{"formula": "the second intermediate in the aqueous cleavage of the In-P bond of In(OH)2(H2O)-PH2 (a cluster model of InP) by HF", "case": "1 further explicit water, etchant at 1 mol/L, a path on which the metal first binds the new group; at this point: with the bond whole and a new group other than water on the metal", "xc": "B3LYP-D4/C-PCM", "indium–phosphorus separation along the bond to the leaving group [Å]": 2.771, "new In–F bond length [Å]": 2.097, "entering group–reaction centre–leaving group bond angle [degrees]": 93}